Simulation summary

* 5-fold site on the ScF3(100) surface, reaction Sc(OiPr)2* + F* → Sc vacancy + ScF(OiPr)2(g) at a top Sc atom (originally bonded to 5 F), 1.62 nm² supercell: HSE06-D3(BJ)//r2SCAN+rVV10 (remark: not checked against measurements; a state may be metastable; includes a rearrangement of the surface; the vacancy's form may be peculiar to r2SCAN+rVV10) energy required for desorption of the etch product 5.98 eV
* alpha-AlF3 (01-12), 5-fold coordinated site, reaction Al(OH)2* + F* → Al vacancy + AlF(OH)2(g) at a top Al atom (originally bonded to 5 F), 1.92 nm² supercell: ωB97M-V//r2SCAN+rVV10 (remark: not checked against measurements) energy required for desorption of the etch product 6.12 eV
* fluorinated (-111) surface of monoclinic HfO2 with 18.3 F atoms per nm², reaction Hf(CO)* + 4 F* → Hf vacancy + HfF4(CO)(g) at a top Hf atom (originally bonded to 6 F; already out on the surface, 6.3 Å from its lattice site), rebuilt surface, 1.31 nm² simulation cell: rev-vdW-DF2//r2SCAN+rVV10 (remark: not checked against measurements; a state may be metastable; the surface has many rebuilt forms, and lower ones may exist; the surface is metastable, as it has a lower form) energy required for desorption of the etch product 2.16 eV
* CoCl2(10-14) + 1 CoCl2 unit, reaction Co(NH3)2* + 2 Cl* → CoCl2(NH3)2(g) at the added Co atom (originally bonded to 4 Cl), 1.49 nm² supercell: RPBE//r2SCAN+rVV10 (remark: not checked against measurements; another spin state is close in energy; its electronic state is in doubt) energy required for desorption of the etch product -0.05 eV
* GaF3(01-12) + 1 GaF3 unit, reaction Ga(PMe3)* + 3 F* → GaF3(PMe3)(g) at the added Ga atom (originally bonded to 6 F), 2.01 nm² supercell: r2SCAN+rVV10 (remark: not checked against measurements; a state may be metastable) energy required for desorption of the etch product 3.22 eV
* LaCl3(10-10), reaction LaH2* + Cl* → La vacancy + LaH2Cl(g) at a top La atom (originally bonded to 8 Cl), 1.96 nm² cell: HSE06-D3(BJ)//r2SCAN+rVV10 (remark: not checked against measurements) energy required for desorption of the etch product 5.37 eV
* HfF4(100) with one added HfF4 unit, reaction Hf(OCH3)* + 3 F* → HfF3(OCH3)(g) at the added Hf atom (originally bonded to 6 F), 1.52 nm² cell: r2SCAN+rVV10 (remark: not checked against measurements) energy required for desorption of the etch product 2.51 eV
* (100) surface of β-ZrF4 with one ZrF4 unit added, reaction Zr(N2H4)* + 4 F* → ZrF4(N2H4)(g) at the added Zr atom (originally bonded to 6 F), 1.54 nm² supercell: r2SCAN+rVV10 (remark: not checked against measurements) energy required for desorption of the etch product 3.23 eV
* (110) surface of CuCl, reaction Cu(py)* + Cl* → Cu vacancy + CuCl(py)(g) (py = pyridine) at a top Cu atom (originally bonded to 3 Cl), 1.60 nm² supercell: ωB97M-V//r2SCAN+rVV10 (remark: not checked against measurements; the whole slab distorted, so it may not be the real surface) energy required for desorption of the etch product 2.03 eV
* (100) surface of HfF4, reaction Hf(OH)4* → Hf vacancy + Hf(OH)4(g) at a top Hf atom (originally bonded to 6 F), 1.52 nm² supercell: ωB97M-V//r2SCAN+rVV10 (remark: not checked against measurements) energy required for desorption of the etch product 4.70 eV
* fluorinated α-Al2O3 (0001) surface with an F coverage of 10.2 nm⁻², reaction Al(DME)* + 3 F* → Al vacancy + AlF3(DME)(g) (DME = 1,2-dimethoxyethane) at a top Al atom (originally bonded to 3 F and 3 O), rebuilt surface, 1.37 nm² simulation cell: RPBE//r2SCAN+rVV10 (remark: not checked against measurements; a state may be metastable; the surface has many rebuilt forms, and lower ones may exist) energy required for desorption of the etch product 2.52 eV